Calculated properties

r2SCAN run on Cs₃AgHg₂F₉ (P3̄m1) finished: computed band gap with SOC = 0.00 eV
HSE06 run on SrGaTeO₅ (C2/c) finished: computed band gap with SOC = 0.00 eV
r2SCAN run on Y₃Ir₃Al (Cmcm) finished: computed band gap with SOC = 0.00 eV
r²SCAN+U+rVV10 run on Cs₄MnSb₂Br₁₂ (R3̄m) finished: computed band gap with SOC = 2.16 eV
r2SCAN run on Hf₂VIr₃ (R3̄m) finished: computed band gap with SOC = 0.00 eV
r2SCAN run on Ba₃Bi₂ZnO₉ (P3̄m1) finished: computed band gap with SOC = 0.00 eV
HSE06 run on CuSbAsTe (R3̄m) finished: computed band gap with SOC = 0.00 eV
r2SCAN run on Cu₂Au₅Ga (I4/mmm) finished: computed band gap with SOC = 0.00 eV
r2SCAN run on Sr₂Au₆InGa (C2/m) finished: computed band gap with SOC = 0.00 eV
HSE06 run on PtTi3Te6 (R-3) finished: computed band gap with SOC = 0.00 eV
HSE06 run on CsTlPdF₆ (Imma) finished: computed band gap with SOC = 0.00 eV
r2SCAN run on TaAlGe (Fdd2) finished: computed band gap with SOC = 0.00 eV